Computed values

Pd2Al (Pnma), (001) surface, 11.7 Å film by DFT-r2SCAN => surface energy 1.8 J/m2
PbPdTi (F-43m), Ga_Pb defect, 1 in 8 by DFT-r2SCAN => substitution energy -0.2 eV